According to rSCAN, Mg₂RuGa (P6₃/mmc) has a near-Fermi-level density of states (DOS, window half-width ≈ 0.2 eV) of 0.476 states/eV per atom.
At the AM05 level, SrAs₂Sc₂O₇ (R32) shows a directionally averaged hole effective mass (harmonic mean) of 2.088 m₀.
At the r2SCAN-L level, SbTe₂Se₃ (Pm) shows a near-Fermi-level density of states (DOS, window half-width ≈ 0.4 eV) of 0.450 states/eV per atom.
According to HSE06, Ca₂BiSbO₆ (C2/m) (with the lattice vectors of Ca₂InSbO₆) has a lowest Γ-point phonon frequency excluding acoustic modes (imaginary reported as negative) of -62.54 cm-1.